- Hg4O8STe (space group P2), two-dimensional structure, 2-layer slab: LDA (remark: doubtful) ionization potential (IP) 8.11 eV
- BaRuV2O8 (space group P-3m1), (10-10) surface, 4.8 Å film: HISS magnetization M 0.17 μB per atom
- Al3As2P (space group I-4m2), neutral point defect H(i), periodic cell with 30 atoms: GGA-PBEsol reflectivity at 589 nm 29.42 %, refractive index n (λ = 589 nm) 3.367, 589 nm extinction coefficient 0.105, refractive index n (λ = 193 nm) 1.141, 193 nm extinction coefficient 2.663
- CdSnSb2 (space group I-42d): MACE-MPA-0 (machine-learned potential) enthalpy of formation -0.04 eV per atom